{"formula": "double perovskite Sr2EuRuO6", "xc": "r²SCAN", "mean atomic volume [Å3/atom]": 14.0}
{"formula": "Sr2PdSn2O8", "sg": "C2/m", "xc": "r²SCAN", "mean atomic volume [Å3/atom]": 14.5}
{"formula": "Rb2Mg(H2P2O7)2·2H2O", "sg": "P-1, #2", "xc": "r²SCAN", "mean atomic volume [Å3/atom]": 11.9}
{"formula": "GeSeS", "sg": "Pmm2, #25", "xc": "r2SCAN+rVV10", "mean atomic volume [Å3/atom]": 24.3}